W2TaSi4N9 (space group #156) was studied in DFT-r2SCAN, where its light transmittance τ_v of a layer of thickness 200 nm under daylight illumination equals 18 %, its Q_LSP (−ε′/ε″) at 555 nm equals 0.00, its reflectance (555 nm) equals 27 % and its absolute reflectance anisotropy between polarizations at 555 nm equals 2 points. Within r²SCAN+rVV10, SnIn22ZnO32 (space group #160) is found to have a light transmittance τ_v of a layer of thickness 200 nm under daylight illumination of 4 %, a Q_LSP (−ε′/ε″) at 555 nm of 0.00, a reflectance (555 nm) of 11 % and an absolute reflectance anisotropy between polarizations at 555 nm of 9 points. V2CCl2 (space group #164) was studied in DFT-r2SCAN, where its light transmittance τ_v of a layer of thickness 200 nm under daylight illumination equals 0.00 %, its Q_LSP (−ε′/ε″) at 555 nm equals 0.00, its reflectance (555 nm) equals 30 % and its absolute reflectance anisotropy between polarizations at 555 nm equals 19 points. Within DFT-r2SCAN, La6Sr21O26 (space group #225) is found to have a light transmittance τ_v of a layer of thickness 200 nm under daylight illumination of 21 %, a Q_LSP (−ε′/ε″) at 555 nm of 0.00, a reflectance (555 nm) of 4 % and an absolute reflectance anisotropy between polarizations at 555 nm of 0 points.